{"compound": "NaYBi intermetallic", "space_group": "I4/mmm", "system": "(100) slab, 9.0 Å thick film", "method": "WC", "work function [eV]": 2.60}
{"compound": "chalcopyrite BeSiAs2", "system": "Se-on-As substitution, 1 out of 16", "method": "DFT (r2SCAN)", "remark": "doubtful", "net spin moment of the cell [μB]": 0.331, "largest spin moment on one atom [μB]": 0.029}